DFT results

Mo1 Se3 Te3 W2, free-standing 2D crystal
functional: PET-MAD-S 1.6 (machine-learned potential)
remark: doubtful: the cell and its end members may not have kept one structure
energy of mixing from WSeTe and MoSeTe as such sheets: 3.032 meV/atom